Simulation summary

r²SCAN gives a Ga atom (bonded to 4 O; 3.99 Å from the defect) at an O vacancy holding one H (charge +1; as H on metal; the missing O was bonded to 1 In and 2 Ga; nearest metals Ga at 1.6 Å, In at 2.5 Å, Ga at 2.8 Å, Ga at 2.8 Å and In at 3.2 Å) in amorphous In-Ga-Zn oxide (In:Ga:Zn = 2:3:1) (remark: not checked against measurements; a learned potential made the glass; includes a lasting rearrangement of the glass; without the cell's charged background, about 0.2 eV higher per unit of positive charge; with the core hole its sign may differ) an initial-state contribution to the Ga 1s binding energy shift from the average over Ga atoms in the defect-free film of -0.26 eV and a Ga 1s binding energy shift in the initial-state approximation, relative to the same atom without the defect of -0.09 eV.